First-principles data

According to r²SCAN, CePd2Ge2 (I4/mmm) has a mean Bader basin volume (Ce) of 20.9 Å³, a mean Bader basin volume (Pd) of 19.2 Å³ and a mean Bader basin volume (Ge) of 18.0 Å³.

At the r²SCAN level, LaSc<sub>5</sub>Mg<sub>4</sub> (P4/mmm) shows an energy of formation of -0.01 eV/atom.

According to r²SCAN+rVV10, Tl<sub>2</sub>USnS<sub>4</sub> (P2/m) has a hole mass (along b) of 0.68 m_e.

According to r²SCAN, CuAl<sub>2</sub> (I4/mmm) has a nearest neighbours (Cu–Al) of 2.61 Å.